{"compound": "bare Co(0001) surface", "system": "reaction [C4H9S]* + HfCl4 → Cl* + [C4H9S]HfCl3 at a full inhibitor layer of butanethiol (bound by BuSH → C4H9S* + ½ H2; 6.1 per nm²), less one molecule per cell,, surface cell area 1.47 nm², p = 10 Pa", "method": "transition-state theory on optB88-vdW//r2SCAN+rVV10", "remark": "not checked against measurements; from a constrained structure, not a true saddle; the products lie above the transition state; the separated products may be too high; the top may be a constrained point on the way into the layer; with estimated vibrations", "log10 of the site-normalised net rate (s⁻¹) at 150 °C, parallel reactions not considered": -11.7, "log10 of the site-normalised net rate (s⁻¹) at 250 °C, parallel reactions not considered": -8.2, "log10 of the site-normalised net rate (s⁻¹) at 350 °C, parallel reactions not considered": -5.9}
{"compound": "sulfur vacancy near the interface between hexagonal BN and monolayer MoS2", "system": "1.5 Å into the 2D MoS2 monolayer from interface 2, 3 Mo nearest neighbours", "method": "HSE06+D3(BJ)", "remark": "one site in one model; includes a wider rearrangement of the stack; not converged with the cell's size; a broken-symmetry spin state; this method missed its lab check", "disproportionation energy U_eff for 2 D^q → D^(q+1) + D^(q−1), q = 0 [eV]": 1.42, "disproportionation energy U_eff for 2 D^q → D^(q+1) + D^(q−1), q = -1 [eV]": 0.72}
{"compound": "amorphous indium gallium zinc oxide with an atomic ratio of In:Ga:Zn = 10:1:1", "system": "O atom (bonded to 2 In and 1 Zn; 3.83 Å from the defect) at an O vacancy (charge +2; the missing O was bonded to 3 In; nearest metals In at 1.9 Å, In at 2.2 Å, In at 2.6 Å, In at 3.5 Å and In at 3.7 Å)", "method": "DFT (r2SCAN)", "remark": "such values missed their lab check; a learned potential made the glass; the structure isn't a minimum in HSE06; includes a lasting rearrangement of the glass", "C_Q (e²qQ/h) of ¹⁷O [MHz]": 5.18, "quadrupolar asymmetry parameter ηQ": 0.48}
{"compound": "zinc-blende silicon carbide", "system": "point defect F_C, global-minimum configuration found for each charge state", "method": "DFT (r2SCAN)", "remark": "not checked against measurements", "lowest principal value of the elastic dipole tensor for q = +3, EF = E_VBM (positive = expansive) [eV]": 5.2, "P2 (principal elastic dipole components ordered P1 ≤ P2 ≤ P3, positive = expansive), q = +3, EF = E_VBM [eV]": 7.9, "P1 in the +3 charge state for EF = Ev (elastic dipole principal values ordered P1 ≥ P2 ≥ P3, positive for dilatation of the crystal) [eV]": 7.9}